Simulation summary

Task: estimate the ωB97M(2) with measured sublimation enthalpies result for the reaction W(C6H6)2(g) + 6 HCHO(g) → W(s) + 6 C2H2(g) + 6 CO(g) + 6 H2(g) (remark: the same calculation in ωB97M-V missed its lab check).
Answer: enthalpy change of the reaction at 298 K 11.17 eV

Q: What does ωB97M(2) with measured sublimation enthalpies give for the reaction MoH2Cp2(g) + 1/3 NH3(g) → Mo(s) + 1/4 CH2CHCCH(g) + 3 CH3CCH(g) + 1/6 N2(g) (remark: the same calculation in ωB97M-V missed its lab check)?
A: The enthalpy change of the reaction at 298 K is 4.23 eV.

Task: estimate the ωB97M-V with measured sublimation enthalpies and rev-vdW-DF2's formation energy of the solid result for the reaction Ru(C6H6)(chd)(g) + AlH3(N(CH3)3)(g) → RuAl(s) + C6H6(g) + 3/4 N(CH3)3(g) + 13/4 C2H4(g) + 1/4 HCN(g) (chd: 1,3-cyclohexadiene) (remark: this method missed its lab check).
Answer: enthalpy change of the reaction at 298 K -1.19 eV

Task: estimate the ωB97M-V with measured sublimation enthalpies and rev-vdW-DF2's formation energy of the solid result for the reaction CoCp(CO)2(g) + 2 SiH2Cl2(g) → CoSi2(s) + 5/2 C2H2(g) + 2 CO(g) + 4 HCl(g) (remark: this method missed its lab check).
Answer: enthalpy change of the reaction at 298 K 6.13 eV

Q: What does CCSD(T) with measured sublimation enthalpies and rev-vdW-DF2's formation energy of the solid give for the reaction 2 Ni(acac)2(g) + 7 AlH3(N(CH3)3)(g) → Ni2Al3(s) + 4 AlH2(acac)(g) + 7 N(CH3)3(g) + 13/2 H2(g) (acac: acetylacetonate)?
A: The enthalpy change of the reaction at 298 K is -7.65 eV.

Q: What does CCSD(T) with measured sublimation enthalpies and rev-vdW-DF2's formation energy of the solid give for the reaction Cu(P(CH3)3)(acac)(g) + 3 Al(CH3)3(g) → CuAl2(s) + Al(acac)(CH3)2(g) + P(CH3)3(g) + 7/3 CH3CCH(g) + 35/6 H2(g) (acac: acetylacetonate)?
A: The enthalpy change of the reaction at 298 K is 3.32 eV.

Task: estimate the CCSD(T) with measured sublimation enthalpies and rev-vdW-DF2's formation energy of the solid result for the reaction 5 Mo(C6H6)2(g) + 3 SiH3CH3(g) → Mo5Si3(s) + 21/2 C6H6(g) + 15/2 H2(g).
Answer: enthalpy change of the reaction at 298 K -9.88 eV

Task: estimate the ωB97M(2) with measured sublimation enthalpies result for the reaction Ru(CH2CHCHCH2)(PhEt)(g) + 4 CH3CH2OH(g) → Ru(s) + 4 CH3CHO(g) + 6 C2H4(g) (PhEt: ethylbenzene) (remark: the same calculation in ωB97M-V missed its lab check).
Answer: enthalpy change of the reaction at 298 K 4.65 eV

Task: estimate the ωB97M(2) with measured sublimation enthalpies result for the reaction Ni(acac)2(g) + 13/11 SiH4(g) → Ni(s) + 13/11 SiH3OC(CH3)(CHC(CH3)(O))(g) + 4/11 CH3C(CH2)OH(g) + 13/11 C2H4(g) + 7/11 CO2(g) (acac: acetylacetonate) (remark: the same calculation in ωB97M-V missed its lab check).
Answer: enthalpy change of the reaction at 298 K 0.50 eV

Task: estimate the CCSD(T) with measured sublimation enthalpies and rev-vdW-DF2's formation energy of the solid result for the deposition of MoSi₂(s) from MoF₅(g) and 13/2 Si₂Cl₆(g), releasing 39/4 SiCl₄(g) and 5/4 SiF₄(g).
Answer: enthalpy change of the reaction at 298 K -10.62 eV

Task: estimate the CCSD(T) with measured sublimation enthalpies result for the reaction Pt(CH3)2(cod)(g) + 10 NH3(g) → Pt(s) + 10 HCN(g) + 19 H2(g) (cod: 1,5-cyclooctadiene).
Answer: enthalpy change of the reaction at 298 K 17.05 eV

Q: What does ωB97M(2) with measured sublimation enthalpies and rev-vdW-DF2's formation energy of the solid give for the reaction Sc(Me-amd)Cp2(g) + 2 SiHCl3(g) → ScSi(s) + SiCl4(g) + 5/2 CpH(g) + 1/4 C2H2(g) + HCN(g) + 5/4 H2(g) + 1/2 N2(g) + 2 HCl(g) (Me-amd: N,N'-dimethylacetamidinate) (remark: the same calculation in ωB97M-V missed its lab check)?
A: The enthalpy change of the reaction at 298 K is 6.74 eV.

Q: What does ωB97M(2) with measured sublimation enthalpies give for the reaction Co(tmeda)Cl2(g) + 2 Zn(C2H5)2(g) → Co(s) + 2 Zn(C2H5)Cl(g) + CH3N(CH3)CHCHN(CH3)CH3(g) + C2H4(g) + C2H6(g) + H2(g) (tmeda: tetramethylethylenediamine) (remark: the same calculation in ωB97M-V missed its lab check)?
A: The enthalpy change of the reaction at 298 K is 0.66 eV.

Task: estimate the ωB97M(2) with measured sublimation enthalpies and rev-vdW-DF2's formation energy of the solid result for the reaction TiF4(g) + 4 SiH2Cl2(g) → TiSi2(s) + 2 SiF2(g) + 8 HCl(g) (remark: the same calculation in ωB97M-V missed its lab check).
Answer: enthalpy change of the reaction at 298 K 7.10 eV

Task: estimate the ωB97M-V with measured sublimation enthalpies and rev-vdW-DF2's formation energy of the solid result for the reaction Ni(EtCp)2(g) + 3 Al(N(CH3)2)3(g) → NiAl3(s) + 23/2 C2H2(g) + 9 HCN(g) + 20 H2(g) (remark: this method missed its lab check).
Answer: enthalpy change of the reaction at 298 K 43.10 eV

Task: estimate the ωB97M(2) with measured sublimation enthalpies result for deposition of solid Rh from gaseous RhF₆ and Zn(C₂H₅)₂ by RhF₆ + 3 Zn(C₂H₅)₂ → Rh + 3 ZnF₂ + 3 C₂H₄ + 3 C₂H₆, with all other species gaseous (remark: the same calculation in ωB97M-V missed its lab check).
Answer: enthalpy change of the reaction at 298 K -10.76 eV

Task: estimate the ωB97M-V with measured sublimation enthalpies and rev-vdW-DF2's formation energy of the solid result for the reaction Ni(iPr-amd)2(g) + Al(CH3)3(g) → NiAl(s) + 2 CH3CH(CH3)NC(CH3)NC(CH3)CH3(g) + 3/2 C2H4(g) + 5/2 H2(g) (iPr-amd: N,N'-diisopropylacetamidinate) (remark: this method missed its lab check).
Answer: enthalpy change of the reaction at 298 K 0.88 eV